First-principles data

With HSE06, we obtain for Cl-doped amorphous Ga-Zn-O (one Cl_O, Ga:Zn = 5:1) (O position with first-shell Ga at 1.79, 1.88, 1.91 Å in the undefected host, EF at the CB minimum, (1/2)Cl₂ and (1/2)O₂ as energy references) (remark: a learned potential made the glass; not checked against measurements; one site in one model) a formation energy of the defect in the +1 charge state of 3.47 eV.
Calculations on a reaction intermediate for the protolytic cleavage PtHF₅ + H₂ → PtH₂F₄ + HF (gas phase) (triplet, whose only reacting bonds are the old Pt-F and the new H-F) with ωB97X-D3(BJ) yield a Pt-F internuclear distance for the bond broken in going from reactants to products of 2.39 Å, a MBO of the Pt–F bond that breaks in the reaction of 0.12, a length of the hydrogen–hydrogen bond that breaks during the reaction of 6.20 Å, a MBO(H–H), bond broken by the reaction of 0.00, a distance between the Pt and H atoms that become bonded in the reaction of 5.68 Å and a Mayer bond order for the platinum–hydrogen bond established in the course of the reaction of 0.00.
Calculations on the etch step (*Ge)GeH3 + HF(g) → *GeH + GeH3F(g) (HF breaking the last Ge-Ge back bond) on H-terminated Ge(111) (one H per surface Ge atom) (cell area 1.25 nm²) with HSE06-D3(BJ)//r2SCAN+rVV10 (remark: its k-points omit Γ, so the gap may be too wide) yield a calculated energy gap Eg of the thin slab with its surface states prior to the reaction of 1.82 eV, a position of the slab's highest filled level prior to reaction, with the vacuum level set to zero of -4.85 eV, a lowest unoccupied level of the slab relative to the vacuum level before reaction of -3.04 eV, a calculated electronic band gap of the thin slab in the transition structure, with surface states included of 1.82 eV, a calculated E_LUMO − E_HOMO of the reacted thin slab (surface states counted, any gas product removed) of 1.82 eV and a vacuum-referenced energy of the slab's highest occupied state after reaction and desorption of any volatile product of -4.87 eV.
Calculations on the solution-phase reaction S(O)₂(OH)(OOH) + GeH(SiH₃)₃ → H₂SO₄ + GeH(SiH₃)₂(OSiH₃) (solvent: water) (undissociated species, c = 1 mol/L, pure H2O as implicit solvent only) with ωB97M-V/C-PCM//B3LYP-D4 (remark: checked against only a few measurements) yield a change in Gibbs energy on reaction at 25 °C of -430.7 kJ mol⁻¹.
Calculations on the reaction in which HF₂⁻, accompanied by NH₄⁺, splits the Si–N bond of the silicon nitride model fragment Si(NHSiH₃)(NH₂)₂-NHSiH₃ in an aqueous medium (3 additional explicit water molecules, 1 M preassociated etchant, associative pathway) with ωB97M-V/SMD//B3LYP-D4 (remark: this method missed its lab check) yield an electronic energy of the pre-reaction complex with respect to the separated reactants of -54.2 kJ mol⁻¹, an electronic energy ΔE of the first TS (formation of the silicon-fluorine bond) with the isolated reactants as zero of -58.0 kJ mol⁻¹, an electronic energy of INT1 (adduct) relative to the isolated reactants of -112.8 kJ mol⁻¹, a ΔE(TS2, H transfer) relative to separated reactants of -92.3 kJ mol⁻¹, an electronic energy of the adduct intermediate IM2 with respect to the separated reactants of -108.9 kJ mol⁻¹ and an Eel(TS3, Si–F forming) − Eel(separated reactants) of -69.2 kJ mol⁻¹.
Calculations on an O atom (neighbours Ga at 1.87 Å (which has 4 O), Ga at 1.88 Å (4 O), Ga at 1.91 Å (4 O)) in amorphous indium-gallium oxide (1:2 In:Ga) (pristine, quenched model 5, 1 eV broadening, energies calibrated against the measured ZnO peak) with LAK with a full core hole on r2SCAN geometries (remark: such values missed their lab check; a learned potential made the glass) yield an O K-edge onset energy (σ = 0.25 Mb) of 533.12 eV, a centre of gravity of the oxygen K-edge X-ray absorption spectrum over 528–548 eV of 538.61 eV, an oxygen K-edge absorption peak energy (1st of 2 peaks) of 534.6 eV and an O K-edge NEXAFS peak energy (2nd peak out of 2) of 537.6 eV.
With DD-RSH-CAM, we obtain for Na on Al's site in Al7BN8 (Cm) (an ordered alloy, on the 4b site with 4 N neighbours at a mean 1.90 Å) a (1+/1-) CTL above the VBM of 2.27 eV and a (1+/1-) CTL below the CBM of 3.63 eV.
With LAK on r2SCAN geometries, we obtain for an O atom (bonded to 4 Zn; 3.44 Å from the defect) at interstitial H (charge +1; as a hydroxyl; nearest metals Zn at 2.4 Å, Zn at 2.4 Å, Zn at 2.5 Å, Zn at 2.6 Å and Zn at 2.7 Å) in amorphous In-Zn oxide (In:Zn = 1:5) (remark: such values missed their lab check; a learned potential made the glass; includes a lasting rearrangement of the glass) a ¹⁷O quadrupole coupling C_Q (eQV_zz/h) of -2.08 MHz.
With rev-vdW-DF2, we obtain for the band of the antisymmetric deformation of CH3 bonded to C (2 modes per cell) at the reacting site after the step O-MoCl4* + BEt3 → O-MoEtCl3* + BEt2Cl (earlier: MoCl5 binds at O-H and loses Cl as HCl) on α-cristobalite SiO2(101) with 4.9 single silanols per nm² (1.6 nm² cell) (remark: such values missed their lab check in r2SCAN+rVV10; the product may have lower forms) an intensity-weighted band centre (harmonic) of 1425 cm⁻¹.
Calculations on Se-doped InSb (F-43m, 2.3×10²⁰ cm⁻³, 1.56% of Sb sites substituted) (regular array of uncharged dopant atoms, r2SCAN+rVV10-optimized cell of the undoped host, spin-orbit effects omitted) with r2SCAN (remark: not checked against measurements) yield a valence-band shift ΔEv relative to the undoped crystal, aligned at the host cores of -0.031 eV, a spectral weight retained by the valence band edge of 98 %, a Se character at the top of the valence band of 0.4 %, a CBM shift upon doping, with host-core alignment of -0.100 eV, a Bloch spectral weight of the CB edge of 92 % and a selenium character of the conduction band edge of 1.1 %.
Calculations on a nearest-neighbor Mg_Si–Mg_Si pair in 4H-silicon carbide (4H polytype, charge 0, spin 2, on the hexagonal site of Si and the quasi-cubic site of Si, about C1 symmetry, nucleus: C with 3 Si at 1.84 to 1.85 Å and 1 Mg at 2.11 Å, 3.25 Å from the atom with the most spin) with r2SCAN on HSE06 geometries (remark: a state with opposed spins is lower; the ground state is unsure) yield a Voronoi atomic spin population ρ of 0.250 electrons.
Calculations on Ca on La's site next to F on O's site in rhombohedral LaAlO3 (R-3c) (charge 0, atom: F with 2 Al at 2.01 to 2.02 Å, 1 Ca at 2.51 Å and 3 La at 2.75 to 3.02 Å, part of the defect) with r2SCAN yield a net Bader charge on F in the ground state of -0.92 e.
With r2SCAN, we obtain for an O atom (bonded to 1 In and 3 Zn; 3.11 Å from the defect) at an O vacancy (charge 0; the missing O was bonded to 2 In and 1 Zn; nearest metals In at 1.2 Å, In at 2.1 Å, Zn at 2.2 Å, Zn at 3.1 Å and In at 3.4 Å) in amorphous indium-zinc oxide (5:1 In:Zn) (remark: such values missed their lab check; a learned potential made the glass) a ¹⁷O quadrupole coupling C_Q (eQV_zz/h) of -3.48 MHz and an electric field gradient asymmetry parameter of 0.55.
Calculations on a C atom (bonded to H and 2 C, and to Ru of the surface; one of 2 alike) of intact adsorbed Pt(MeCp)Me3 on Ru(0001), with a quarter layer of O in hcp hollows (2×2) (coverage 0.99 per nm²) with PBEsol ΔSCF on r2SCAN+rVV10 geometries (remark: its lab check passed, but had no case like this; partly dissociated, with a bond stretched by over 18%) yield a C 1s core-level binding energy relative to EF (calibrated against one experimental peak) of 283.54 eV.
Calculations on a short-circuited Mo(110)/Hf₀.₅Zr₀.₅O₂(001)/Mo(110) capacitor with a polar Pca2_1 film (8 cation planes thick, ordered alloy, bcc Mo strained to fit the film, abrupt single-domain model, polarization counted from cubic fluorite, with Zr in place of all the outermost cations at its top interface, polarized away from the top interface) with RPBE on r2SCAN+rVV10 geometries (remark: not checked against measurements) yield a top-interface n-type SBH change from its stoichiometric value of 0.23 eV.
Calculations on the reaction O-H* + Al2Me6 → O-Al2Me5* + CH4 (first ligand exchange) on hydroxylated α-Al₂O₃(0001) surface with 15.3 nm⁻² of bridging OH (cell area 1.37 nm²) with transition-state theory on rev-vdW-DF2//r2SCAN+rVV10 (remark: r2SCAN+rVV10 missed its lab check on barriers; a lower path may exist) yield a log10 surface reaction rate constant (s⁻¹, from the adsorbed state, 100 °C) of 3.8, a log10 surface reaction rate constant (s⁻¹, from the adsorbed state, 200 °C) of 5.8, a log10 surface reaction rate constant (s⁻¹, from the adsorbed state, 300 °C) of 7.1 and a log10 surface reaction rate constant (s⁻¹, from the adsorbed state, 400 °C) of 8.0.
Calculations on Mg at the Σ3 (112)[1-10] symmetric tilt grain boundary in fcc Ir (substituting for Ir, 1.38 solute atoms per nm²) with LAK + Landauer transport (remark: the same calculation in r2SCAN missed its lab check on pure metals' clean boundaries; may not be converged) yield an additional specific resistance due to the solute of 0.117 fΩ m², a specific resistance of 0.720 fΩ m², a mean electron reflectance of 58.6 % and a Landauer conductance divided by cross-sectional area of 0.8130 ×10¹⁵ S/m².
Calculations on Li on Sc's site in ScAl (Pm-3m) (rich limits set by the pure elements or spontaneous vacancies, ignoring other compounds) with optB86b-vdW on r2SCAN geometries (remark: not checked against measurements) yield a solution energy of Li under Sc-rich conditions, relative to bulk Li of 0.49 eV and a solution energy of Li under Al-rich conditions, relative to bulk Li of -0.47 eV.
Calculations on monoclinic P21/c ZrO₂ (on a (101) polar-phase template at +3% epitaxial strain, each phase in its own minimum-energy orientation) with PBEsol (remark: not checked against measurements) yield a total energy difference with respect to the Pca2_1 ferroelectric film of -59.5 meV per formula unit.
With ωB97M-V//r2SCAN+rVV10, we obtain for GaMe3 adsorbed on bare anatase TiO2(001) (0.78 intact molecules per nm²) (remark: not checked against measurements; partly dissociated, with a bond stretched by over 18%; the real surface's reconstruction is left out; the surface is metastable, as it has a lower form; a bond of the surface opens) an adsorption energy, negative when adsorption is favourable of -1.73 eV.
Calculations on interstitial O in amorphous In-Ga-Zn oxide (In:Ga:Zn = 2:1:1) (at a site where it rests at charge 0 as a peroxide ion, with O bonded to In at 2.25 Å, In at 2.34 Å, and O bonded to In at 2.23 Å, In at 2.29 Å, In at 2.30 Å, Fermi level at the conduction band minimum, against ½O2) with DD-PBE0 (remark: a learned potential made the glass; not checked against measurements, and a related check on crystals missed; one site in one model; includes a lasting rearrangement of the glass) yield a formation energy of the defect in the -2 charge state of -1.52 eV.
With r2SCAN-D4/SMD//B3LYP-D4 with no outer waters and a literature proton hydration energy, we obtain for the loss of H⁺ from [MoOF(OH)₃(H₂O)]⁻ to give [MoOF(OH)₄]²⁻ in aqueous solution (remark: the same calculation in ωB97M-V/SMD missed its lab check; the method's mean absolute error on like measurements is 4.0 log units) a pKa (25 °C) of 16.2.
Calculations on an O atom (bonded to 4 In; 3.44 Å from the defect) at an O vacancy holding one H (charge -1; as H on metal; the missing O was bonded to 4 In; nearest metals In at 1.7 Å, In at 2.4 Å, In at 2.5 Å, In at 2.5 Å and Zn at 2.8 Å) in amorphous indium-zinc oxide (2:1 In:Zn) with HSE06 on r2SCAN geometries (remark: such values missed their lab check; a learned potential made the glass; it may ionize in a larger cell; metals trap two of the electrons, and in HSE06 such forms are almost never as stable as charge +1; includes a lasting rearrangement of the glass) yield a ¹⁷O quadrupole coupling C_Q (eQV_zz/h) of -2.50 MHz.
Calculations on an F atom (bonded to Zn of the surface) of reacted NF3 (split into FN (on O) and 2 × F (on Zn)) on clean wz-ZnO(101̄0) surface (surface concentration Γ = 0.75 nm⁻²) with PBEsol ΔSCF on r2SCAN+rVV10 geometries (remark: not checked against measurements; other products may be lower; less sure, as electrons probably drifted into a level that the hole pulls down) yield an EB(F 1s) − EB(F 1s, F bonded to N in NF₃ gas) of -6.66 eV.